Cu6BaS4 in #139 by DFT-r2SCAN → theoretical band gap 0.2 eV
MnKBr4 in #88 by DFT-r2SCAN → theoretical band gap 0.8 eV
NaYC2O6 in #167 by DFT-HSE06 → theoretical band gap 6.5 eV
ZnBa2F6 in #64 by DFT-HSE06 → theoretical band gap 7.3 eV